compound, case, theory, remark, "activation energy for carbon permeation per atom, relative to diamond [eV]", activation energy for diffusion Qd [eV]
additional C atom in a-MoN, "in one cell, at the highest saddle of the easiest endless path, with nearby atoms Mo 1.91, N 1.95, Mo 2.07, Mo 2.22 Å away, without zero-point energy", PBEsol on rescaled r²SCAN geometries, "not checked against measurements; the glass itself settled at a saddle, which makes this unsure; for H in metallic glasses such barriers are mostly above the measured ones; a learned potential made the glass", 2.63, 2.83